Calculated properties

compound & space group & functional & result \\
\hline
NaCmNb4O12 & #139 & r2SCAN & abs(C_Q) for Nb 27.1 MHz; highest nuclear quadrupole resonance frequency of niobium 4.44 MHz \\
NiPtGeO6 & #163 & r²SCAN+U & abs(C_Q) for Ge 15.0 MHz; highest nuclear quadrupole resonance frequency of germanium 2.51 MHz; V_zz at the O nucleus -6.96 ×10²¹ V/m²; O-site field-gradient asymmetry parameter 0.98; abs(C_Q) for O 4.31 MHz; highest nuclear quadrupole resonance frequency of oxygen 1.14 MHz \\
Zr6MnSb2 & #189 & r2SCAN & abs(C_Q) for Sb 29.5 MHz; highest nuclear quadrupole resonance frequency of antimony 8.86 MHz \\
BaCuSb2Te4 & #63 & r²SCAN+rVV10 & abs(C_Q) for Cu 14.6 MHz; highest nuclear quadrupole resonance frequency of copper 7.32 MHz; V_zz at the Sb nucleus 8.79 ×10²¹ V/m²; Sb-site field-gradient asymmetry parameter 0.52; abs(C_Q) for Sb 115 MHz; highest nuclear quadrupole resonance frequency of antimony 33.1 MHz \\
Ti2AuGa & #123 & r2SCAN & abs(C_Q) for Ga 36.2 MHz; highest nuclear quadrupole resonance frequency of gallium 18.1 MHz \\
Sr2InIO6 & #12 & r2SCAN & abs(C_Q) for In 29.1 MHz; highest nuclear quadrupole resonance frequency of indium 4.86 MHz; V_zz at the I nucleus 2.06 ×10²¹ V/m²; I-site field-gradient asymmetry parameter 0.64; abs(C_Q) for I 34.3 MHz; highest nuclear quadrupole resonance frequency of iodine 9.61 MHz \\
TiGaGe & Cmcm & r2SCAN & abs(C_Q) for Ga 3.91 MHz; highest nuclear quadrupole resonance frequency of gallium 1.96 MHz; V_zz at the Ge nucleus 14.3 ×10²¹ V/m²; Ge-site field-gradient asymmetry parameter 0.35; abs(C_Q) for Ge 67.7 MHz; highest nuclear quadrupole resonance frequency of germanium 11.2 MHz \\
C10H15NO & P21 & r²SCAN+rVV10 & abs(C_Q) for N 4.83 MHz; highest nuclear quadrupole resonance frequency of nitrogen 3.67 MHz \\